Computed values

K<sub>2</sub>PdS<sub>2</sub>, slab cut parallel to the (100) plane, ca. 9 Å thick, outermost potassium exchanged for sodium | optPBE-vdW | N(E) within ~0.2 eV of E<sub>F</sub> 0.187 states/eV per atom
monoclinic V<sub>2</sub>Sn<sub>2</sub>S<sub>5</sub>Se<sub>3</sub> [Pm], lead substituting for tin (Pb<sub>Sn</sub>) (next to 3 S and 3 Se), substituted fraction x = 1/4 | r²SCAN+D3(BJ) | lattice parameter along the a axis 6.445 Å | b 3.534 Å | c 11.53 Å | average distance from the dopant site to its 6 nearest neighbors 2.734 Å | volume change per atom 1.302 %
orthorhombic Sn<sub>5</sub>Si [Cmc2<sub>1</sub>] | PET-OMat-S (machine-learned potential) | volume 37 Å³ per atom
tetragonal USbTe [P4/nmm], neutral antimony monovacancy (VSb), 24-atom supercell | PBEsol+SOC | N(E) within ~0.4 eV of E<sub>F</sub> 1.914 states/eV per atom | largest on-site spin moment 1.986 μ_B | highest atom-resolved orbital moment m<sub>L</sub> in absolute value 2.964 μ_B
(11-20)-oriented wurtzite aluminum monophosphide surface, thickness t = 7.7 Å | GGA-PBEsol | surface energy per unit area 0.9 J m-2
rock-salt HfN [Fm-3m], Ag substituting for Hf, 1 in 27 | r²SCAN+SOC (remark: doubtful: it includes the strain energy of another functional's geometry) | ΔE<sub>sub</sub> 4.4 eV
tetragonal TiGeO<sub>4</sub> [I-4m2] | MACE-MPA-0 (machine-learned potential) | volume 11 Å³ per atom
MgFe2 [Fd-3m], neutral Fe-on-Mg antisite, 24-atom cell, Mg-rich | HSE (remark: doubtful: it includes the strain energy of another functional's geometry) | formation enthalpy -0.2 eV
ZnIn2SnSb4 [I-42m], (100) surface, 9.6 Å film | HSE | ionization energy 5.1 eV
orthorhombic Ag<sub>3</sub>Sn [Imm2] | r²SCAN | calculated band gap 0.0 eV; vs expt.: Ag3Sn (Pmmn): band gap 0 eV (a metal, no gap)
ZrRhPdAl [I-4m2], neutral Zr-on-Rh antisite, 32-atom cell, from the pure elements | MACE-MPA-0 (machine-learned potential) | formation enthalpy 2.3 eV
(001)-oriented monoclinic LiCrGe<sub>2</sub>O<sub>6</sub> surface [C2/c], thickness t = 10.2 Å | r²SCAN+rVV10 | CBM depth below vacuum 4.9 eV